DFT results

HSEsol gives BaAg$_{2}$SiTe$_{4}$ (I$\bar{4}$2m) a volume of 31.1 Å³ per atom.
LAK predicts that Mg$_{2}$BeP$_{2}$ (P$\bar{4}$m2) has a formation energy of -0.51 eV per atom.